Computed values

| Compound | Symmetry | Method | Remark | Result |
|---|---|---|---|---|
| Mn₃WO₆ (manganese tungsten oxide) | R3 | r2SCAN+U | - | spin rotation per unit length along the spiral propagation direction 200 ° per nm; pitch length of the magnetic spiral 18 angstrom; spin-spiral turn angle between the closest neighbors that turn, measured from collinear alignment 74 degrees |
| NaCu₂O₂ (sodium copper oxide) | Pnma | DFT-r2SCAN | with a gain too small to trust | spin rotation per unit length along the spiral propagation direction 382 ° per nm; pitch length of the magnetic spiral 9 angstrom; spin-spiral turn angle between the closest neighbors that turn, measured from collinear alignment 72 degrees |
| Mg₂VO₃ (magnesium vanadium oxide) | P2₁/m | r2SCAN+U | - | spin rotation per unit length along the spiral propagation direction 507 ° per nm; pitch length of the magnetic spiral 7 angstrom; spin-spiral turn angle between the closest neighbors that turn, measured from collinear alignment 75 degrees |
| BiCuMnGeO6 | Pnma | r2SCAN+U | with a gain too small to trust | spin rotation per unit length along the spiral propagation direction 127 ° per nm; pitch length of the magnetic spiral 28 angstrom; spin-spiral turn angle between the closest neighbors that turn, measured from collinear alignment 34 degrees |
| CsCuMgF₆ (cesium copper magnesium fluoride) | Cm | r2SCAN+U | - | spin rotation per unit length along the spiral propagation direction 461 ° per nm; pitch length of the magnetic spiral 8 angstrom; spin-spiral turn angle between the closest neighbors that turn, measured from collinear alignment 72 degrees |
| Fe₃WO₆ (iron tungsten oxide) | R3̄ | r2SCAN+U | with a gain too small to trust | spin rotation per unit length along the spiral propagation direction 322 ° per nm; pitch length of the magnetic spiral 11 angstrom |